Computed values

r2SCAN+rVV10 run on CNSOF5 [Pnma], (210) surface finished: specific surface energy = 0.1 J/m2
HSE06 run on Pb2SnO6 [C2/c] finished: theoretical minimum direct energy gap = 0.71 eV